Computed values

When Si: silicon with 1 B and 2 P added, and 2 Si removed, in charge state +1, structure eda850 is calculated with PBEsol, the energy change from the start is -0.05 eV. When HfO2: monoclinic HfO2 with 1 F, 3 O and 1 Si added, and 1 Hf removed, in charge state −1, structure ff3274 is calculated with PBEsol, the energy change from the start is -2.48 eV. When Cu: the Cu(111) surface with 1 Cl, 2 Cu and 1 S added, structure c39717 is calculated with PBEsol, the energy change from the start is -0.19 eV. When AlN: AlN with 5 N added, in charge state +2, structure a9b2ab is calculated with PBEsol, the energy change from the start is 0.75 eV. We ran PBEsol on Ru: the Ru(0001) surface with 4 N added, structure 4b0bba and found that its energy change from the start is -2.85 eV. We ran PBEsol on SiC: 4H-SiC with 1 B and 1 N added, and 1 C removed, structure fa1d60 and found that its energy change from the start is -1.57 eV. When SiO2: α-quartz with 1 F and 2 H added, in charge state −1, structure 9722ab is calculated with PBEsol, the energy change from the start is -1.25 eV.